Calculated properties

Compound	Space group	Case	Theory	Remark	Result
Fe2Co3PtNi6	Pm, monoclinic	(010)-plane biaxial strain: -2%	PBEsol	-	unit-cell edge length a 4.889 Å; cell parameter along the b axis 3.599 Å; lattice constant c 7.728 Å; ρ 10.73 g/cm^3; mean nearest-neighbour distance 2.395 Å; min. Co–1NN distance 2.370 Å
ScGeSbTe4	F222	I-4m2 order	LDA	doubtful: it includes the strain energy of another functional's geometry	energy relative to the ordered F222 structure 35.19 meV/atom
NaTl-type LiCd	-	-	PBE	-	lowest zone-center optical phonon frequency (negative if imaginary) 114.9 1/cm
In2GaAl3N6	P31m, trigonal	uniaxial strain ∥ [0001]: -1.2%	PBE	-	electron effective mass m* 0.18 m₀
PbSi4CGe4	R3m	-	PBE+rVV10L	-	V/N 21.1 Å³ per atom
Ga7InAs8	Pm	-	MACE-MPA-0 (machine-learned potential)	-	Voigt–Reuss–Hill shear modulus 28.73 GPa; VRH Young's modulus 74.28 GPa; Poisson's ratio (Voigt–Reuss–Hill average) 0.292; theoretical Vickers hardness (Hv, empirical model) 4.339 GPa; speed of sound (longitudinal, polycrystalline) 4.384 km/s; transverse elastic wave velocity in the polycrystal 2.374 km/s
GeBi2Te4	-	sheet	PBE	-	mean nearest-neighbour distance 3.053 Å; thickness excluding van der Waals radii 11.07 Å; unit-cell edge length a 4.374 Å; mean bond length between the Ge site and its 6 nearest neighbours 3.029 Å
CoNi2Cu	C2/m, monoclinic	(001)-plane biaxial strain: +1%	PBEsol	-	net magnetization 0.68 μB/atom